Computed values

Crystal & Space group & Case & Functional & Remark & Result \\
\hline
(110)-oriented tetragonal AuTa3 surface & P4/mmm & 9.5 Å thick film & LDA+SOC & - & work function 4.86 eV \\
(001)-oriented tetragonal Au2Cu surface & I4/mmm & 5.7 Å thick film & DFT (r2SCAN) & - & density of states within about 0.2 eV of the Fermi level 0.271 states/eV per atom \\
monoclinic Al2As6GaIn3 & Cm & neutral Al vacancy (site 1 of 2), 36-atom supercell & DFT (r2SCAN) & - & mean outward shift of the defect site's first shell of neighbours -0.067 Å; largest shift of a host atom 0.165 Å \\
(100)-oriented tetragonal CdNa2O4Ti surface & I-4 & 12.7 Å thick film & hybrid DFT (HSE06) & - & theoretical band gap 3.77 eV \\
tetragonal Ag6GeO8S & I4_1/amd & Te replacing Ag (5-fold site), substituted fraction x = 1/12 & hybrid DFT (HSE06) & - & theoretical widest gap near the Fermi level 0.818 eV; theoretical gap between filled and empty levels 0.818 eV; net spin moment of the cell 1 μB; largest spin moment on one atom 0.386 μB \\
trigonal AlIn2PSb2 & P3m1 & neutral Sb vacancy (site 1 of 4), 48-atom supercell & rev-vdW-DF2 & doubtful & net spin moment of the cell 0.458 μB; largest spin moment on one atom 0.037 μB \\
(110)-oriented tetragonal In2MgSc3 surface & P4/mmm & 7.5 Å thick film & DFT (LDA) & doubtful: it includes the strain energy of another functional's geometry & surface energy 1.27 J/m2 \\
cubic CoCuTi2 & Fm-3m & Zn replacing Cu, substituted fraction x = 1/8 & PET-OMat-S (machine-learned potential) & - & substitution energy -0.05 eV \\
orthorhombic AgH4K3 & Imm2 & - & DFT-PBEsol & - & median energy of the optical transitions 4.592 eV \\
Bi2SSe2 & - & neutral Se vacancy (3-fold site) in a sheet, 35-atom cell & HISS & doubtful & electron affinity 5.14 eV \\
orthorhombic ordered In0.6Al0.4As0.6Sb0.4 & Imm2 & - & DFT-PBEsol & - & elastic Debye temperature 252.5 K \\
trigonal CoGeW & P31m & Sb replacing Ge (9-fold site), substituted fraction x = 1/9 & DFT-PBEsol & - & density of states within about 0.4 eV of the Fermi level 1.031 states/eV per atom; spin polarisation near the Fermi level -8.86 %; net spin moment of the cell 5.579 μB; largest spin moment on one atom 0.511 μB \\
hexagonal Mn3NiTa2 & P6_3/mmc & - & DFT-PBEsol & - & volume 12.6 Å³/atom \\
Sc4C2SSe & P-6m2 & Si substituting for C, 1 in 8 & N12 & - & density of states within about 0.4 eV of the Fermi level 0.168 states/eV per atom \\
rhombohedral ordered Hf0.6Zr0.2Ti0.2N & R3m & Se replacing N (site 2 of 5), substituted fraction x = 1/20 & DFT (r2SCAN) & - & density of states within about 0.4 eV of the Fermi level 0.329 states/eV per atom \\
YPtCuGa2 & P4/nmm & Sc substituting for Y, 1 in 6 & hybrid DFT (HSE06) & - & substitution energy 0.78 eV \\